First-principles data

Compound, Case, Theory, Remark, "Effective coordination number in cation layer 1 from the surface, averaged over both faces", "Effective coordination number in cation layer 2 from the surface, averaged over both faces", "Effective coordination number in cation layer 3 from the surface, averaged over both faces", "Effective coordination number in cation layer 4 from the surface, averaged over both faces", "Effective coordination number in cation layer 5 from the surface, averaged over both faces"
"unsupported thin film of zincblende ZnO (F-43m) cut parallel to (110), 10 cation layers thick", "3 H2O adsorbed per side per 58 Å², (2×2) surface unit cell, indices of the 4.5 × 4.5 × 4.5 Å bulk cell", r²SCAN+rVV10, not checked against measurements, 4.3, 4.0, 4.0, 4.0, 4.0